Computed values

Within DFT (PBEsol), Bi2SnBa2 (100) [Cmc2_1] (4.7 Å thin film) is found to have a computed energy gap of 0.97 eV.
Within r²SCAN+D3(BJ)-ATM, SnMgSr2 (110) [Fm-3m] (11.3 Å thin film) is found to have a work function of 2.82 eV.
Within r2SCAN meta-GGA, Y2SSeH2 [P-3m1] is found to have an E_form of -1.72 eV/atom.
Within MEAM (force field), Ni7Al3 [C2/m] (remark: without LO-TO splitting) is found to have a highest-frequency Γ mode without LO–TO splitting of 478 1/cm.
A neutral zirconium vacancy (V_Zr) (14-fold site) in IrZr3N [Cmcm] (pure-element reservoirs, 30-atom supercell) was studied in PET-OMAD-S (machine-learned potential), where its defect formation energy equals 3.74 eV.
A neutral vanadium-on-tungsten antisite in VTi2WC4 [R-3m] (cell size N_atoms = 32) was studied in r²SCAN+SOC, where its density of states N(E) averaged over approximately EF ± 0.4 eV equals 0.376 states/eV per atom.
A neutral Sb vacancy (next to 2 Al and 2 Ga) in Ga4Al3Sb7 [R3] (28-atom cell, from the pure elements) was studied in DFT (PBEsol), where its defect formation energy equals 3.08 eV.
Rubidium substituting for barium (Rb_Ba) in BiBaK2H [P2/m] (substitution level 1/6) was studied in HSE06 hybrid DFT (remark: doubtful: it includes the strain energy of another functional's geometry), where its substitution energy equals 1.47 eV.
Within r2SCAN meta-GGA, arsenic substituting for sulfur (As_S) (site 2 of 2) in sodium orthothioborate [C2/c] (substitution level 1/12) is found to have a computed energy of the lowest unoccupied state relative to the highest occupied state of 0.990 eV.
Within HSE06 hybrid DFT, zinc substituting for gallium (Zn_Ga) (site 2 of 3) in AlGa6Sb7 [Imm2] (substitution level 1/12) is found to have a substitution energy of 0.67 eV.
Within PET-OMAD-S (machine-learned potential), a neutral Zn vacancy in Zr4ZnN3 [P63/mmc] (48-atom cell, from the pure elements) is found to have a defect formation energy of 1.75 eV.
Within DFT (PBEsol), a neutral silver vacancy (V_Ag) (site 2 of 2) in BiAg2LiCl6 [R3] (cell size N_atoms = 30) (remark: doubtful) is found to have a total spin magnetic moment of the cell of 0.332 μB and a maximum local spin moment of 0.048 μB.